Simulation summary

[DFT-PBEsol] tantalum niobium oxide TaNbO5 (space group Pm), uniaxially strained by +1% along [001] (remark: doubtful): mean electron mass = 0.58 m_e